cubic BN, interstitial O by r2SCAN with HSE06 band edges (remark: a lower state may be missing; a charge may not be stable; the host's gap may be too narrow) => (0/2-) CTL above the VBM 5.62 eV, (0/2-) CTL below the CBM 0.17 eV